We ran r2SCAN+rVV10 on Sn(Mo)⁰ (site 2 of 2) in monoclinic SnMo₂Se₆ in Cm (27-atom simulation cell) (remark: doubtful: the cells may differ in a second way, such as a distortion that only some of them made, so their differences needn't come from the stated change) and found that its electronic density of states near the Fermi level (within about 0.4 eV) is 0.242 states/eV per atom.
We ran HSE on N substituting for S in a sheet of TaS2 (7.14% N) (remark: doubtful: the average over energy may be far from the value at the Fermi level itself, and can even change the other way) and found that its electronic density of states near the Fermi level (within about 0.4 eV) is 0.082 states/eV per atom.